Simulation summary

compound  method  length of the newly formed Pt–N bond in the first product [Å]  Pt-N Mayer BO (bond formed, product 1)  partial atomic charge (Hirshfeld) on Pt in product 1 [e]  H-C distance (new bond, second product) [Å]  Mayer bond order of the second product's new hydrogen–carbon bond
Pt(CH₂CHCH₂)₂ + N₂H₄ → Pt(CH₂CHCH₂)(NH₂NH) + CH₃CHCH₂ (gas-phase protonolysis)  ωB97X-D3(BJ)  2.03  1.26  0.23  1.10  0.96